{"compound": "tetragonal GaAlPSb", "space_group": "No. 115", "system": "neutral gallium self-interstitial, 32-atom supercell, referenced to the pure elements", "method": "r2SCAN", "energy of formation [eV]": 2.4}
{"compound": "monoclinic SrPbTi₂O₆ (strontium lead titanium oxide)", "space_group": "No. 12", "system": "neutral oxygen vacancy (site 6 of 6), 40-atom supercell, referenced to the pure elements", "method": "PBEsol", "remark": "doubtful: it relaxed to a cell whose proportions differ from the given one's by over 8%", "energy of formation [eV]": 4.1}
{"compound": "trigonal Ta₃NbW₈ intermetallic", "space_group": "No. 156", "system": "neutral niobium-on-tantalum antisite defect (next to 8 W), 36-atom supercell, referenced to the pure elements", "method": "mBEEF", "remark": "doubtful: it includes the strain energy of another functional's geometry", "energy of formation [eV]": 0.1}
{"compound": "trigonal ScAl₂N₃ (scandium aluminum nitride)", "space_group": "No. 156", "system": "neutral scandium-on-aluminum antisite defect (site 3 of 4), 48-atom supercell, referenced to the pure elements", "method": "r2SCAN", "energy of formation [eV]": -0.4}
{"compound": "orthorhombic Cs₄Cu₂SbBi", "space_group": "No. 38", "system": "neutral cesium vacancy (16-fold site), 32-atom supercell, referenced to the pure elements", "method": "HSE06", "remark": "doubtful: it includes the strain energy of another functional's geometry", "energy of formation [eV]": 1.4}
{"compound": "triclinic Ti₄Ir₃ intermetallic", "space_group": "No. 2", "system": "neutral iridium vacancy (site 3 of 3), 28-atom supercell, Ti-rich conditions", "method": "LDA", "remark": "doubtful: it includes the strain energy of another functional's geometry", "energy of formation [eV]": 0.9}
{"compound": "orthorhombic Sn₄As₃S", "space_group": "No. 65", "system": "neutral arsenic vacancy (site 1 of 2), 32-atom supercell, referenced to the pure elements", "method": "r2SCAN", "remark": "doubtful", "energy of formation [eV]": 0.7}
{"compound": "hexagonal Ca₅P₃H", "space_group": "No. 193", "system": "neutral calcium vacancy (14-fold site), 36-atom supercell, referenced to the pure elements", "method": "PET-OMat-S (machine-learned potential)", "energy of formation [eV]": 2.8}
{"compound": "monoclinic MgY₃Ni₈ intermetallic", "space_group": "No. 8", "system": "neutral yttrium vacancy (next to 3 Mg, 12 Ni and 1 Y), 36-atom supercell, referenced to the pure elements", "method": "HSE06", "remark": "doubtful: it includes the strain energy of another functional's geometry", "energy of formation [eV]": 2.0}
{"compound": "tetragonal YPdBC", "space_group": "No. 129", "system": "neutral boron-on-carbon antisite defect, 32-atom supercell, referenced to the pure elements", "method": "PBEsol", "energy of formation [eV]": 1.2}
{"compound": "cubic BeHg₃Te₄ (beryllium mercury telluride)", "space_group": "No. 215", "system": "neutral mercury vacancy, 32-atom supercell, referenced to the pure elements", "method": "r2SCAN+D4", "remark": "doubtful: it includes the strain energy of another functional's geometry", "energy of formation [eV]": 1.4}
{"compound": "cubic Cs₂LuAgCl₆ (cesium lutetium silver chloride)", "space_group": "No. 225", "system": "neutral chlorine vacancy, 40-atom supercell, referenced to the pure elements", "method": "HSE06", "remark": "doubtful: it includes the strain energy of another functional's geometry", "energy of formation [eV]": 3.8}
{"compound": "CsPd2F5", "space_group": "C2/c", "system": "neutral H interstitial, 32-atom cell, from the pure elements", "method": "r2SCAN+D3(BJ)-ATM", "remark": "doubtful: it includes the strain energy of another functional's geometry", "energy of formation [eV]": -1.1}
{"compound": "trigonal Nb₅WC₃N₃", "space_group": "No. 156", "system": "neutral carbon vacancy (site 1 of 3), 48-atom supercell, referenced to the pure elements", "method": "PET-OMAD-S (machine-learned potential)", "energy of formation [eV]": 1.2}
{"compound": "rock-salt AgBr", "space_group": "Fm-3m", "system": "neutral Ag vacancy, 32-atom cell, Br-rich", "method": "AM05", "energy of formation [eV]": -0.9}
{"compound": "La12Y3Sc", "space_group": "P4/mmm", "system": "neutral Sc-on-Y antisite (site 1 of 2), 32-atom cell, from the pure elements", "method": "OFR2", "remark": "doubtful: it includes the strain energy of another functional's geometry", "energy of formation [eV]": 0.2}
{"compound": "Zn3GaO4", "space_group": "I-42m", "system": "neutral Ga-on-Zn antisite (site 1 of 2), 32-atom cell, from the pure elements", "method": "r2SCAN+D4", "energy of formation [eV]": 1.0}
{"compound": "cubic ZrRhNiIn intermetallic", "space_group": "No. 216", "system": "neutral zirconium vacancy, 32-atom supercell, referenced to the pure elements", "method": "HSE06", "remark": "doubtful: it includes the strain energy of another functional's geometry", "energy of formation [eV]": 3.5}
{"compound": "monoclinic In₄GaAl₃N₈ (indium gallium aluminum nitride)", "space_group": "No. 8", "system": "neutral indium vacancy (site 4 of 4), 32-atom supercell, referenced to the pure elements", "method": "rVV10", "remark": "doubtful: it includes the strain energy of another functional's geometry", "energy of formation [eV]": 5.3}
{"compound": "BaCuO2", "space_group": "P4/mmm", "system": "neutral O vacancy, 32-atom cell, from the pure elements", "method": "r2SCAN", "energy of formation [eV]": 2.1}
{"compound": "monoclinic In₄NP₂As", "space_group": "No. 6", "system": "neutral arsenic-on-nitrogen antisite defect, 32-atom supercell, referenced to the pure elements", "method": "LDA", "remark": "doubtful: it includes the strain energy of another functional's geometry", "energy of formation [eV]": -1.6}
{"compound": "monoclinic SnGe₅Te₆", "space_group": "No. 6", "system": "neutral germanium vacancy (site 3 of 3), 24-atom supercell, referenced to the pure elements", "method": "r2SCAN", "remark": "doubtful", "energy of formation [eV]": 0.4}
{"compound": "rhombohedral ZrTi₃C₃N", "space_group": "No. 160", "system": "neutral carbon vacancy (site 1 of 3), 32-atom supercell, referenced to the pure elements", "method": "PET-OMat-S (machine-learned potential)", "energy of formation [eV]": 1.1}
{"compound": "rhombohedral TiW₂Mo₄Al intermetallic", "space_group": "No. 166", "system": "neutral titanium vacancy, 32-atom supercell, referenced to the pure elements", "method": "PBEsol", "energy of formation [eV]": 4.1}